Computed values

Compound  Space group  Method  Remark  MgPdGa–MgNiGa mixing energy (P-62m endmembers as reference) [meV atom⁻¹]
Mg3NiPd2Ga3  P-62m  r2SCAN-L  doubtful: the cell and its end members may not have kept one structure  -20.10